First-principles data

Crystal; Symmetry; Method; Result
Rh2 Ru1; I4/mmm, tetragonal; r2SCAN; NN Ru–Rh separation 2.65 Å
Ir1 O6 Ra1 Rh1; P312, trigonal; r2SCAN; "NN Ir–O separation 1.93 Å; NN Rh–O separation 1.96 Å; NN Ra–O separation 2.76 Å"
Ce1 Li1 Se4 U2; P2/m, monoclinic; r2SCAN; "NN Li–Se separation 2.88 Å; NN U–Se separation 2.93 Å; NN Ce–Se separation 2.97 Å"
Ag2 Ba1 Eu1 F2 Te2; P4mm, tetragonal; r2SCAN; "NN Eu–F separation 2.55 Å; NN Ba–F separation 2.66 Å; NN Ag–Te separation 2.89 Å"
Ga1 Pt2 Sr2; C2/c, monoclinic; r2SCAN; "NN Pt–Ga separation 2.57 Å; NN Sr–Pt separation 3.14 Å"
La4 Mg2 Y1; R-3m, rhombohedral; r2SCAN; "nearest-neighbour La–La distance 3.30 Å; NN La–Mg separation 3.40 Å; NN Y–Mg separation 3.44 Å"
I4 Li1 O12 Sc1; P-1, triclinic; r²SCAN+rVV10; "NN I–O separation 1.80 Å; NN Li–O separation 2.09 Å; NN Sc–O separation 2.09 Å"
Au1 Br2 I2 Rb1; P21/c, monoclinic; r²SCAN+rVV10; "NN Au–Br separation 2.46 Å; NN Au–I separation 2.66 Å; NN Rb–Br separation 3.53 Å"